According to DFT (PBE), a neutral ruthenium self-interstitial (Ruᵢ) in tetragonal LaRu₂As₂ (I4/mmm) (supercell size: 25 atoms) has an average DOS within approximately ±0.4 eV of the Fermi level of 0.486 states/eV per atom.

According to DFT (PBEsol), a neutral H interstitial in TiMoCo6 (P-6m2) (24-atom cell) has an average DOS within approximately ±0.4 eV of the Fermi level of 1.014 states/eV per atom.

According to rSCAN, ZrTiPt2Si4 (Pm) has an average DOS within approximately ±0.4 eV of the Fermi level of 0.427 states/eV per atom.

According to r2SCAN meta-GGA, Ti2TaPd3Si2Ge (Pm) has an average DOS within approximately ±0.4 eV of the Fermi level of 0.535 states/eV per atom and a mixing energy relative to Ti₂TaPd₃Ge₃ and Ti₂TaPd₃Si₃ in the Amm2 structure of -3.063 meV atom⁻¹.

At the DFT (PBE) level, tetragonal Co₃Pt₂Ni₃ (P4̄m2) (+0.8% biaxial strain in the (001) plane) shows an average DOS within approximately ±0.4 eV of the Fermi level of 1.176 states/eV per atom, a spin polarization near the Fermi level of -57.00 % and a maximum local spin moment of 1.761 Bohr magnetons.

At the r2SCAN meta-GGA level, a bismuth-on-tin substitution (BiSn) (3-fold site) in rhombohedral Ge₂Si₃C₃Sn₂ (R3m) (1 out of 8) shows an average DOS within approximately ±0.4 eV of the Fermi level of 0.103 states/eV per atom.

According to DFT (PBE), rhombohedral GST-124 (R3̄m) has an average DOS within approximately ±0.4 eV of the Fermi level of 0.476 states/eV per atom.

According to DFT (PBEsol), a boron-on-carbon substitution (BC) in tetragonal Ti₂CN (P4/mmm) (1 out of 8) has an average DOS within approximately ±0.4 eV of the Fermi level of 0.298 states/eV per atom.

At the SCAN level, a bismuth-on-antimony substitution (BiSb) in aurostibite (gold diantimonide) (Bi doping level: 12.5%) shows an average DOS within approximately ±0.4 eV of the Fermi level of 0.409 states/eV per atom.

At the DFT (PBE) level, Ge substituting for Bi in KBi2 (Fd-3m) (1 in 16) (remark: doubtful: the k-mesh, or the interpolation on it, may be too coarse) shows an average DOS within approximately ±0.4 eV of the Fermi level of 0.299 states/eV per atom.

At the r2SCAN+rVV10 level, a neutral interstitial hydrogen atom (Hᵢ) in tetragonal CuPt (P4/mmm) (supercell size: 24 atoms) shows an average DOS within approximately ±0.4 eV of the Fermi level of 0.647 states/eV per atom.

At the r2SCAN meta-GGA level, a neutral Cu vacancy in SrCuP (P63/mmc) (24-atom cell) (remark: doubtful) shows an average DOS within approximately ±0.4 eV of the Fermi level of 0.153 states/eV per atom.

At the r2SCAN meta-GGA level, a manganese-on-titanium substitution (MnTi) in orthorhombic titanium monosilicide (Cmmm) (1 out of 16) shows an average DOS within approximately ±0.4 eV of the Fermi level of 0.572 states/eV per atom, a spin polarization near the Fermi level of 2.40 %, a net μ_spin per cell of 3.02 Bohr magnetons and a maximum local spin moment of 3.097 Bohr magnetons.

At the PBE+D3(BJ) level, a germanium-on-indium substitution (GeIn) in triclinic InSbTe₃ (P1̄) (1 out of 6) (remark: doubtful) shows an average DOS within approximately ±0.4 eV of the Fermi level of 0.303 states/eV per atom.

According to DFT (PBE), rhombohedral Ge₄Si₃C (R3m) has an average DOS within approximately ±0.4 eV of the Fermi level of 0.074 states/eV per atom.

According to DFT (PBE), a bismuth-on-antimony substitution (BiSb) in tetragonal LaSbTe (P4/nmm) (1 out of 8) (remark: doubtful) has an average DOS within approximately ±0.4 eV of the Fermi level of 0.219 states/eV per atom.